Computed values

| Formula | Space group | System | Method | Remark | Energy of formation [eV] |
|---|---|---|---|---|---|
| InGa6As3Sb4 | Imm2 | neutral As vacancy (site 1 of 3), 28-atom cell, from the pure elements | r2SCAN | - | 3.0 |
| Ge5Si2 | Imma | neutral Si vacancy, 28-atom cell, Si-rich | WC | doubtful: a label or description may not fit the structure that was computed | 2.1 |
| orthorhombic Zn$_6$Sr$_5$ | Cmmm | neutral missing zinc atom (site 3 of 3), 33-atom cell, Sr-rich | PET-MAD-S 1.6 (machine-learned potential) | - | 0.4 |
| monoclinic Zn$_3$Hg$_3$Se$_4$Te$_2$ | Cm | neutral zinc self-interstitial, 36-atom cell, from the pure elements | LAK | doubtful: it includes the strain energy of another functional's geometry | 0.5 |